Simulation summary

Task: estimate the PBEsol result for the (110) face of V<sub>4</sub>CrMn<sub>3</sub> intermetallic (P4/mmm, tetragonal) (slab thickness = 8.0 Å).
Answer: work function 4.84 eV

Task: estimate the TM result for the (001) surface of Y2InN (Cmcm) (7.2 Å film).
Answer: work function 3.09 eV

Task: estimate the r2SCAN result for the (11-20) face of SrMgCu<sub>2</sub>Ga<sub>2</sub> intermetallic (P-3m1, trigonal) (slab thickness = 6.4 Å).
Answer: work function 3.82 eV

Q: What does HISS give for a (010) film of IrRhAl<sub>4</sub> intermetallic (approximately 7 Å thick, indexed in the unit cell of the ordered structure)?
A: The work function is 4.57 eV.

Q: What does r²SCAN+rVV10 give for the (001) face of nickel tin antimonide (Ni<sub>8</sub>Sn<sub>2</sub>Sb) (Immm, orthorhombic) (slab thickness = 10.9 Å)?
A: The work function is 4.63 eV.

Q: What does PBEsol give for a sheet of ZrTiSe<sub>2</sub>Te<sub>2</sub> (remark: doubtful)?
A: The work function is 5.02 eV.

Task: estimate the r2SCAN result for the (100) surface of Zr4N5 (I4/m) (7.2 Å film).
Answer: work function 2.00 eV

Q: What does HSE06 give for the (100) face of Pd<sub>4</sub>Au<sub>3</sub>Sn intermetallic (I4/mmm, tetragonal) (slab thickness = 10.4 Å)?
A: The work function is 4.80 eV.

Task: estimate the HSE06+D3(BJ) result for a sheet of indium aluminum telluride (InAlTe<sub>3</sub>) (R3m, rhombohedral) (1 monolayer) (remark: doubtful).
Answer: work function 5.49 eV

Task: estimate the PBEsol result for the (100) face of nickel gallium silicide (Ni<sub>5</sub>Ga<sub>2</sub>Si) (I4/mmm, tetragonal) (slab thickness = 5.4 Å).
Answer: work function 4.82 eV

Task: estimate the r²SCAN+rVV10 result for the (10-10) face of NiAuSn<sub>6</sub> intermetallic (R-3, rhombohedral) (slab thickness = 3.7 Å).
Answer: work function 4.48 eV

Q: What does r²SCAN+SOC give for the (001) face of TaPt<sub>4</sub> intermetallic (I4/m, tetragonal) (slab thickness = 11.7 Å)?
A: The work function is 5.10 eV.

Q: What does r2SCAN give for Te-site Cl (ClTe) (site 2 of 3) in a sheet of tantalum telluride (Ta<sub>2</sub>Te<sub>3</sub>) (1 of 18 replaced)?
A: The work function is 4.76 eV.

Task: estimate the r²SCAN+rVV10 result for the (110) face of Mg<sub>5</sub>Rh<sub>4</sub>Pd intermetallic (P4/mmm, tetragonal) (slab thickness = 8.8 Å).
Answer: work function 4.37 eV

Task: estimate the r²SCAN+rVV10 result for the (110) face of magnesium indium nitride (Mg<sub>4</sub>In<sub>2</sub>N) (I4<sub>1</sub>/amd, tetragonal) (slab thickness = 4.6 Å).
Answer: work function 3.78 eV

Q: What does PBEsol give for the (010) face of V<sub>4</sub>Cr<sub>3</sub> intermetallic (Cm, monoclinic) (slab thickness = 5.8 Å)?
A: The work function is 4.15 eV.

Q: What does rev-vdW-DF2 give for the (11-20) face of In<sub>5</sub>Te<sub>2</sub>SeS<sub>2</sub> (R-3m, rhombohedral) (slab thickness = 4.1 Å)?
A: The work function is 4.90 eV.

Q: What does HSE06 give for the (010) face of Cu<sub>7</sub>Zn<sub>2</sub>Ga<sub>2</sub> intermetallic (Imm2, orthorhombic) (slab thickness = 10.8 Å)?
A: The work function is 4.25 eV.

Q: What does PBEsol+U+SOC give for tetragonal NdNi2P2 (100) (#139) (3.9-Å-thick slab)?
A: The work function is 3.67 eV.

Q: What does LDA give for a sheet of zirconium tantalum sulfide (Zr<sub>3</sub>TaS<sub>8</sub>) (R-3m, rhombohedral) (3 ML)?
A: The work function is 5.58 eV.

Q: What does r2SCAN give for the (10-10) surface of ZrNi2Sn (P63/mmc) (7.3 Å film)?
A: The work function is 3.87 eV.

Q: What does HSE06 give for the (100) face of zirconium niobium nitride (ZrNb<sub>2</sub>N) (P4/nmm, tetragonal) (slab thickness = 9.8 Å)?
A: The work function is 3.30 eV.

Q: What does LDA give for the (10-10) face of Y<sub>6</sub>Ga<sub>2</sub>Al intermetallic (P-62m, hexagonal) (slab thickness = 13.5 Å)?
A: The work function is 3.01 eV.

Task: estimate the HSE06 result for a (110) film of YSi2 (about 8 Å thick, with Lu for the outermost Y).
Answer: work function 3.92 eV

Q: What does PBEsol give for the (100) face of YRh<sub>2</sub>Zn<sub>4</sub> intermetallic (P4<sub>2</sub>/mnm, tetragonal) (slab thickness = 7.4 Å)?
A: The work function is 4.08 eV.

Q: What does HSE06 give for the (11-20) surface of Ni2In2Bi (P3m1) (8.8 Å film)?
A: The work function is 4.10 eV.

Task: estimate the MVS result for the (101) surface of Y3Rh2Ag (P4/mmm) (9.7 Å film).
Answer: work function 3.23 eV

Q: What does PBEsol give for the (110) face of Y<sub>2</sub>Cu<sub>2</sub>Ga intermetallic (Cmmm, orthorhombic) (slab thickness = 11.6 Å)?
A: The work function is 3.10 eV.

Q: What does PBEsol give for the (001) face of SrCuSn<sub>2</sub> intermetallic (Cmcm, orthorhombic) (slab thickness = 9.0 Å)?
A: The work function is 3.95 eV.

Q: What does PBEsol give for the (111) face of scandium indium oxide (Sc<sub>6</sub>In<sub>2</sub>O) (Fm-3m, cubic) (slab thickness = 15.4 Å)?
A: The work function is 3.90 eV.

Task: estimate the PBEsol result for the (101) face of tetragonal U<sub>3</sub>Si (slab thickness = 7.3 Å).
Answer: work function 3.43 eV

Q: What does SCAN+rVV10 give for the (10-11) face of Al (R-3m, rhombohedral) (slab thickness = 12.2 Å)?
A: The work function is 4.07 eV.
When Al (phase not stated) is measured, the work function is 4.28 eV (electrode, literature value used for barrier calculation).